## Mg3SiS2F6 [P-3m1]
SevenNet-l3i5+D3(BJ) (machine-learned potential) results
shear modulus (VRH average): 24.84 GPa
VRH Young's modulus: 66.32 GPa
c11: 122.9 GPa
c12: 59.29 GPa
c13: 33.61 GPa
c33: 110.6 GPa

## lithium titanium vanadium oxide Li2Ti3VO8 [P4332]
PET-OMat-S (machine-learned potential) results
remark: not the ground state
shear modulus (VRH average): 61.56 GPa
VRH Young's modulus: 157.3 GPa
c11: 177.4 GPa
c12: 87.97 GPa
c44: 76.29 GPa
isotropic Poisson ratio (VRH): 0.277

## Fe-Pt-Ni compound Fe3Pt2Ni3 [P-4m2]
EAM (force field) results
shear modulus (VRH average): 46.49 GPa
VRH Young's modulus: 128.6 GPa
c11: 219.0 GPa
c12: 159.7 GPa
c13: 176.1 GPa
c33: 191.1 GPa

## Ta-Mo compound Ta4Mo [I4/m]
PET-OMat-S (machine-learned potential) results
shear modulus (VRH average): 52.61 GPa
VRH Young's modulus: 144.9 GPa
c11: 265.7 GPa
c12: 167.5 GPa
c13: 154.8 GPa
c33: 285.1 GPa

## Sc-Co-Sn compound ScCo2Sn [Pm-3m]
LDA results
remark: doubtful
shear modulus (VRH average): 63.76 GPa
VRH Young's modulus: 166.1 GPa
ω_max(Γ) of the simulation cell: 306.4 cm-1
spin-orbit-induced magnetic anisotropy energy (positive for an easy axis): 0.000 meV/atom
magnetocrystalline anisotropy constant K (K > 0 for an easy axis): 0.000 MJ/m³
M_orb for the most magnetic atomic species: 0.023 Bohr magnetons

## Ba3SiAlSn2 [Imm2]
PET-MAD-S 1.6 (machine-learned potential) results
shear modulus (VRH average): 21.54 GPa
VRH Young's modulus: 53.30 GPa
isotropic Poisson ratio (VRH): 0.237
longitudinal wave velocity of the polycrystalline aggregate: 3.597 km/s
transverse sound velocity vt of the polycrystalline aggregate: 2.111 km/s
Debye temperature from elastic wave velocities: 213.9 K

## ordered RuGe0.5Si0.5 [P21]
MACE-MPA-0 (machine-learned potential) results
shear modulus (VRH average): 98.63 GPa
VRH Young's modulus: 246.9 GPa
isotropic Poisson ratio (VRH): 0.252
longitudinal wave velocity of the polycrystalline aggregate: 5.741 km/s
transverse sound velocity vt of the polycrystalline aggregate: 3.308 km/s
Debye temperature from elastic wave velocities: 454.3 K

## ordered Ta0.75Nb0.25C [Fmm2]
PET-OMat-S (machine-learned potential) results
shear modulus (VRH average): 115.7 GPa
VRH Young's modulus: 303.9 GPa
isotropic Poisson ratio (VRH): 0.314
longitudinal wave velocity of the polycrystalline aggregate: 5.913 km/s
transverse sound velocity vt of the polycrystalline aggregate: 3.080 km/s
Debye temperature from elastic wave velocities: 452.8 K

## BaN6 (barium azide) [P21/m]
PBEsol results
shear modulus (VRH average): 12.71 GPa
VRH Young's modulus: 34.38 GPa
isotropic Poisson ratio (VRH): 0.353
longitudinal wave velocity of the polycrystalline aggregate: 4.096 km/s
transverse sound velocity vt of the polycrystalline aggregate: 1.954 km/s

## Sc4Ag2ZnAl [R-3m]
HSE03 results
remark: doubtful: differences from other cells or methods may come from unequal k-meshes, smearings or other settings
shear modulus (VRH average): 35.38 GPa
VRH Young's modulus: 92.66 GPa
c11: 147.3 GPa
c12: 57.01 GPa
c13: 39.07 GPa
c33: 164.3 GPa

## sodium copper selenide NaCuSe [Cmme]
MACE-MPA-0 (machine-learned potential) results
remark: doubtful: it relaxed to a cell whose proportions differ from the given one's by over 8%
shear modulus (VRH average): 5.01 GPa
VRH Young's modulus: 13.96 GPa
isotropic Poisson ratio (VRH): 0.394
longitudinal wave velocity of the polycrystalline aggregate: 2.819 km/s
transverse sound velocity vt of the polycrystalline aggregate: 1.179 km/s
Debye temperature from elastic wave velocities: 135.0 K

## Hf3TiC2S2 [P-3m1], P-3m1 site ordering, fraction of unlike pairs = 20%
PET-MAD-S 1.6 (machine-learned potential) results
shear modulus (VRH average): 124.3 GPa
VRH Young's modulus: 296.3 GPa
ω_max(Γ) of the simulation cell: 610.2 cm-1
relative energy E_rel (reference: P3m1 ordering): -0.602 meV/atom
isotropic Poisson ratio (VRH): 0.192
longitudinal wave velocity of the polycrystalline aggregate: 5.790 km/s

## hafnium palladium arsenide Hf2PdAs4 [P-4m2]
PET-MAD-S 1.6 (machine-learned potential) results
shear modulus (VRH average): 48.63 GPa
VRH Young's modulus: 128.8 GPa
c11: 182.4 GPa
c12: 87.48 GPa
c13: 100.7 GPa
c33: 158.6 GPa

## Ti4PbC2Se [P-6m2]
PET-MAD-S 1.6 (machine-learned potential) results
shear modulus (VRH average): 88.09 GPa
VRH Young's modulus: 214.1 GPa
c11: 249.0 GPa
c12: 72.73 GPa
c13: 61.23 GPa
c33: 239.7 GPa

## La4SbP2Te [P2/m]
PET-OMAD-S (machine-learned potential) results
shear modulus (VRH average): 23.34 GPa
VRH Young's modulus: 62.12 GPa
isotropic Poisson ratio (VRH): 0.331
longitudinal wave velocity of the polycrystalline aggregate: 3.925 km/s
transverse sound velocity vt of the polycrystalline aggregate: 1.973 km/s
Debye temperature from elastic wave velocities: 212.0 K

## Ag3Cd [Pm-3m]
PET-OMAD-S (machine-learned potential) results
shear modulus (VRH average): 33.88 GPa
VRH Young's modulus: 91.30 GPa
c11: 129.7 GPa
c12: 84.59 GPa
c44: 44.51 GPa
isotropic Poisson ratio (VRH): 0.347